When MnP-type NiSi (Pnma) (+1.6% biaxial strain in the (001) plane) is calculated with DFT (LDA) (remark: doubtful: the k-mesh, or the interpolation on it, may be too coarse), the DOS within ~0.2 eV of E_F is 0.245 states/eV per atom.